Simulation summary

According to OFR2, SnSc<sub>2</sub>Se<sub>4</sub> (tin scandium selenide) (No. 166) has a computed direct gap E<sub>g</sub>,dir of 1.244 eV.
At the PBEsol level, Zn<sub>2</sub>SrK<sub>2</sub>Se<sub>3</sub>S (No. 1) (P1-ordered, unlike-pair fraction 41%) (remark: doubtful: it relaxed to a cell whose proportions differ from the given one's by over 8%) shows a total-energy difference E − E(ordered Cm) of -5.498 meV atom⁻¹.
According to OFR2, the Mg-Sc-Ir compound MgScIr<sub>4</sub> (No. 216) (uniaxial strain ∥ [111]: +1%) has a computed band gap E<sub>g</sub> of 0.00 eV.
At the HSE03 level, the Ba-Ni-Pb compound BaNiPb<sub>2</sub> (No. 63) shows a DOS near E<sub>F</sub> (about ±0.2 eV) of 0.547 states/eV per atom.